## LaSc2In3N6 (space group P3m1)
PET-OMat-S (machine-learned potential) results
compression modulus: 152 GPa

## Ge₅S₄Te (space group No. 166)
PET-OMat-S (machine-learned potential) results
compression modulus: 57 GPa

## Ta3Al5 (space group Cmmm)
PBEsol results
compression modulus: 149 GPa

## orthorhombic yttrium indium oxide
PBEsol results
compression modulus: 157 GPa

## CdCu₂SiS₂TeSe (space group No. 1)
PBEsol results
compression modulus: 72 GPa

## Mg₂Ca₂SiGe (space group No. 26)
MACE-MPA-0 (machine-learned potential) results
compression modulus: 51 GPa

## Zn₂Au₂YMg (space group No. 164)
HSE06 results
compression modulus: 84 GPa

## RuFeSi₈ (space group No. 65)
r2SCAN results
compression modulus: 154 GPa

## Cu₂SbTe (space group No. 38)
PBEsol results
compression modulus: 61 GPa

## Sn₂Ti₂Te₃SSe₄ (space group No. 1)
PBEsol results
compression modulus: 15 GPa

## HgCd₄Te₅ (space group No. 119)
PBEsol results
compression modulus: 41 GPa

## Pd₂Ta (space group No. 139)
PBEsol results
compression modulus: 231 GPa